formula & system & theory & remark & binding energy (positive if bound) relative to 3 separate atoms of interstitial H 7.0 Å into the 4H-SiC (Fermi level at the CBM of 4H-SiC) [eV] \\
\hline
Si vacancy with added 3 H near the interface of SiO2 on the polar faces of 4H-SiC & in the 4H-SiC, 0.7 Å away from interface 1 with SiO$_2$, Si face (0001) & DFT-HSE06 & one site in one model; not checked against measurements & 7.27 \\